| formula | symmetry | case | functional | remark | formation energy [eV] |
|---|---|---|---|---|---|
| Ga5Al3As2Sb6 | Pm | neutral Al vacancy (next to 2 As and 2 Sb), 32-atom cell, from the pure elements | HSE06 | doubtful | 3.47 |
| PtAl4Si | R-3m, No. 166 | neutral Pt vacancy defect (VPt), relative to the pure elements, supercell of 24 atoms | MACE-MPA-0 (machine-learned potential) | - | 3.98 |